DFT results

With r2SCAN+rVV10, we obtain for RbGeBr3 (rubidium germanium bromide) (R3m) a net magnetization of 0.0 μB per atom.
Calculations on As1 La1 Ni1 O1 (P4/nmm) with r2SCAN yield a net magnetization of 0.0 μB per atom.
Calculations on Ni1 O6 Os2 (R3) with r2SCAN+U yield a ρ of 8.95 g/cm³ and a decomposition energy (negative if stable) of 101 meV per atom.
With r2SCAN, we obtain for Ba2FeOsO6 (Fm-3m) a r²SCAN-calculated μ_0M_s of 0.00 T.
Calculations on LiPO2F2 (lithium difluorophosphate) (C2/m) with r2SCAN yield a formation energy from the elements of -2.7 eV per atom.
With r2SCAN, we obtain for Li3BO3 (R3m) a calculated band gap of 5.0 eV.
With r2SCAN, we obtain for Ag1 O8 Re2 (P-1) an atomic volume of 18 A^3/atom.
Calculations on AgAuBr3Cl (C2) with HSE06 yield a calculated band gap of 1.4 eV.
Calculations on LiAgBaF6 (I-4) with r2SCAN+rVV10 yield a net magnetization of 0.0 μB per atom.
With r2SCAN, we obtain for B2 P2 Ta2 W1 (P63/mmc) an atomic volume of 12 A^3/atom.
Calculations on F6 K1 Mg2 Na1 (Fm-3m) with HSE06 yield a calculated band gap of 8.7 eV.
With r2SCAN+U, we obtain for Fe3O4 (iron(II,III) oxide) (I41/amd) a maximum on-site magnetic moment of 4.00 μ_B, a μ0M of 0.91 T and an energy advantage of parallel spin alignment over the best alternative arrangement of -104.3 meV per magnetic atom. Measurements on Fe3O4 (Fd-3m) find an ordered moment of 3.6 μB (single crystal, for Fe, 298 K, B (octahedral) site, possibly 1.2% Ti, room temperature uncertain). Measurements on Fe3O4 (spinel, Fd-3m) find a saturation magnetisation of 0.6 T (293 K).
With r2SCAN, we obtain for Na1 O6 Ru1 W1 (F-43m) a ρ of 6.09 g/cm³, a decomposition energy (negative if stable) of 60 meV per atom, a crystal binding energy relative to isolated atoms of 5.37 eV per atom and a total density of states (TDOS) at EF of 0.10 per eV per atom.
Calculations on C8 O2 Ta5 Ti4 (P-3m1) with r2SCAN+rVV10 yield a ρ of 9.67 g/cm³, a crystal binding energy relative to isolated atoms of 7.99 eV per atom and a total density of states (TDOS) at EF of 0.259 per eV per atom.
With r2SCAN, we obtain for KMgPO4 (potassium magnesium phosphate) (P21/c) an atomic volume of 15 A^3/atom.
Calculations on Ac2 Co1 Mn1 O6 (C2/m) with r2SCAN+U yield an energy advantage of parallel spin alignment over the best alternative arrangement of 16 meV per magnetic atom.
With r2SCAN, we obtain for Cu1 Mn3 Zr2 (R-3m) a formation energy from the elements of -0.1 eV per atom.
With r2SCAN, we obtain for NaCl-type samarium bismuthide (remark: 4f moments left out) a net magnetization of 0.0 μB per atom.
Calculations on Be2 Ga1 P1 Te2 (P3m1) with r2SCAN yield an atomic volume of 22 A^3/atom.
With r2SCAN+D4, we obtain for YBr (yttrium monobromide) (P21/m) a formation energy from the elements of -1.4 eV per atom.
With r2SCAN+U, we obtain for LiReO4 (lithium perrhenate) (Cmc21) a calculated minimum vertical gap between the valence and conduction bands of 4.87 eV.
With r2SCAN, we obtain for C7 Ca3 Sc2 (I4/mmm) a ρ of 2.86 g/cm³ and a crystal binding energy relative to isolated atoms of 5.84 eV per atom.
With r2SCAN, we obtain for Hf4AsTe3 (P-6m2) a rigidity modulus of 73 GPa and a Young's modulus of 180 GPa.
Calculations on Fe1 O5 S1 (P4/n) with r2SCAN yield a maximum on-site magnetic moment of 2.85 μ_B, a μ0M of 0.00 T, an unsigned degree of spin polarisation at EF of 0.0 % and an energy advantage of parallel spin alignment over the best alternative arrangement of -5 meV per magnetic atom.
Calculations on La1 Pb1 Se6 Tl1 (I422) with r2SCAN yield a ρ of 6.64 g/cm³, a decomposition energy (negative if stable) of 53 meV per atom and a crystal binding energy relative to isolated atoms of 3.52 eV per atom.
With r2SCAN, we obtain for SeO2 (selenium dioxide) (Ama2) a net magnetization of 0.0 μB per atom.
With r2SCAN+rVV10, we obtain for NaNiAsO4 (R-3) an atomic volume of 13 A^3/atom.
Calculations on Bi2 N2 U3 (I4/mmm) with PBE yield a net magnetization of 0.9 μB per atom.
With HSE06, we obtain for Cu1 Li1 Te1 (F-43m) a calculated minimum vertical gap between the valence and conduction bands of 2.20 eV.
With r2SCAN+rVV10, we obtain for F4 Fe1 Li1 (I41md) a net magnetization of 0.0 μB per atom.
With LAK, we obtain for Li1 Mg1 P1 (P-43m) an atomic volume of 18 A^3/atom.
With r2SCAN+rVV10, we obtain for Cu1 Na2 Ta1 Te4 (I222) a calculated minimum vertical gap between the valence and conduction bands of 1.52 eV.